Calculations on a neutral Mo vacancy defect (v_{Mo}) in Ta2MoRh9 in P4/mmm (48-atom cell, from the pure elements) with BEEF-vdW (remark: doubtful: it includes the strain energy of another functional's geometry) yield a ΔEf of 1.80 eV.
With r2SCAN+D3(BJ), we obtain for a neutral Ga-on-Al antisite (site 1 of 2) in GaAl3Sb4 in Pmm2 (32-atom cell, from the pure elements) a ΔEf of 0.05 eV.
With PBEsol+D3(BJ), we obtain for a neutral Al vacancy defect (v_{Al}) (site 1 of 4) in Ga3Al4As7 in Cm (28-atom cell, from the pure elements) (remark: doubtful: it includes the strain energy of another functional's geometry) a ΔEf of 4.00 eV.
With DFT-HSE06, we obtain for a neutral Pd vacancy in PdCu4 in C2/m (30-atom cell, Pd-rich) (remark: doubtful: it includes the strain energy of another functional's geometry) a ΔEf of 1.45 eV.
With DFT-HSE06, we obtain for a neutral In-on-Zn antisite in AgZn4In in F-43m (24-atom cell, from the pure elements) (remark: doubtful: it includes the strain energy of another functional's geometry) a ΔEf of 0.97 eV.
With r2SCAN+D3(BJ), we obtain for a neutral vanadium antisite on the Nb site (site 2 of 2) in Nb2WVS8 in Pmm2 (24-atom cell, from the pure elements) (remark: doubtful: the cells may be in different spin or electronic states, so their differences needn't come from the stated change) a ΔEf of 0.20 eV.
Calculations on a neutral N vacancy defect (v_{N}) (next to 4 Sc) in CaSc2SiN4 in Cmcm (48-atom cell, from the pure elements) with BEEF-vdW (remark: doubtful: it includes the strain energy of another functional's geometry) yield a ΔEf of 3.89 eV.
With DFT-HSE06, we obtain for a neutral Cu antisite on the In site (Cu_{In}) in TiCu9In2 in C2/m (36-atom cell, from the pure elements) (remark: doubtful: it includes the strain energy of another functional's geometry) a ΔEf of 0.53 eV.